Calculated properties

Within r²SCAN, Pt2GaGe in Pmn21 is found to have a net spin moment of 0.00 Bohr magnetons per atom.
MgBeSi2C3 in P63/mmc was studied in r²SCAN, where its cell volume per atom equals 9.6 Å³/atom.
Within r²SCAN, Al5P3Te3 in P63 is found to have a D_calc of 3.22 g/cm3, an energy above the lowest-energy combination of other phases of 39 meV/atom and an atomisation energy per atom of 3.80 eV atom⁻¹.
Within r²SCAN, Ca2MgHg3O6 in P63/mcm is found to have a B_0 of 85 GPa.
Within r²SCAN+rVV10, (AsH3)(H2S)7(As4S4)4 in P1 is found to have a G of 4 GPa and a modulus of elasticity in tension of 11 GPa.
Within r²SCAN+rVV10, CsLiNb22Bi4 in P4mm (no spin) is found to have a ΔH_f of -0.05 eV atom⁻¹.
Ti3VC3N in I4132 was studied in r²SCAN, where its G equals 214 GPa and its modulus of elasticity in tension equals 514 GPa.
Within GGA-PBEsol, Zr4TiC5 in R-3m is found to have a net spin moment of 0.00 Bohr magnetons per atom.